formula  symmetry  case  theory  remark  result
eta-AuSn<sub>4</sub>(001) slab  Ccce, orthorhombic  6.6 Å thick film  PW91  -  electronic density of states near the Fermi level (within about 0.2 eV) 0.405 states/eV per atom
ordered Si<sub>2.5</sub>Ge<sub>1.5</sub>C  C2, monoclinic  P atom occupying a Ge lattice site (P<sub>Ge</sub>) (site 1 of 2), 1-in-9 replacement  DFT-PBE  -  unit-cell parameter a 11.29 Å; b lattice parameter 5.136 Å; lattice parameter c 7.975 Å; average of the 2 shortest interatomic distances from the doping site 1.899 Å; ΔV/V (per-atom volumes) -1.506 %
ordered Hf<sub>0.5</sub>Zr<sub>0.25</sub>Ti<sub>0.25</sub>S<sub>2</sub>  P2/m, monoclinic  two-dimensional crystal, 3 ML  PBE+D3(BJ)  doubtful  electron effective mass 0.53 m₀
SnSSe  P3m1  -  PBE+D3(BJ)  -  unit-cell parameter a 3.747 Å; lattice parameter c 11.86 Å